Compound  System  Theory  Remark  Result
β-Si$_3$N$_4$(0001) surface with 6.0 NH$_2$ and 6.0 NH groups per nm²  N atom (in C4H14HfN3; bonded to 2 H and Hf; accepting an H bond from N) of the adsorbed product of the step N-Hf(NMe2)3* + NH3 → N-Hf(NH2)(NMe2)2* + HNMe2 (earlier: Hf(NMe2)4 binds at N-H and loses NMe2 as HNMe2), coverage 0.67 per nm²  PBEsol ΔSCF on r²SCAN+rVV10 geometries  not checked against measurements; the product may have lower forms  N 1s BE shift from N with 3 bonded H neighbors in NH$_3$ vapor -4.28 eV
amorphous SiO2 with 4.1 F per nm²  N atom (bonded to 2 C, and to Si of the surface) of intact adsorbed imidazole, coverage 0.69 per nm²  PBEsol ΔSCF on r²SCAN+rVV10 geometries  not checked against measurements; one small patch, and a learned potential made the glass; the surface is metastable, as it has a lower form  core-level N 1s binding-energy shift (relative to N bonded to 2 C in gaseous imidazole) 2.28 eV
(010)-oriented monoclinic HfO$_2$ between two (001)-oriented TiN electrodes  N atom (bonded to 4 Ti at 1.95 to 2.12 Å; 2.2 Å from the defect's centre; in the electrode's outer plane) at a Ti vacancy (in the electrode's outer plane) in a stack  LAK ΔSCF on r²SCAN geometries  atoms' shifts narrowly missed their lab check; one small model of the interface; the stack has a lower, rebuilt form  N 1s binding energy shift with respect to the same atom without the defect -0.68 eV
clean Ru(0001) surface  N atom (bonded to O, and to 3 Ru of the surface) of intact adsorbed NO, coverage 0.99 per nm²  RPBE ΔSCF on r²SCAN+rVV10 geometries  not checked against measurements  ΔE$_B$(N 1s) relative to N bound to 3 H in NH$_3$(g), with the adsorbate-free work function φ added to the Fermi-referenced E$_B$ -0.85 eV